Simulation summary

We ran r²SCAN on HfTaC2 in R-3m ((10-10) in-plane biaxial strain of -3%, no out-of-plane cell relaxation) and found that its average distance from each atom to its closest neighbor is 2.202 Å, its d_min(Hf–first shell) is 2.239 Å and its maximum distance from Hf to its first-shell neighbors is 2.271 Å.

When Ge7S2SeTe4 in R3m (+1.6% biaxial strain parallel to (0001)) is calculated with HSE, the theoretical lowest direct bandgap is 0.951 eV.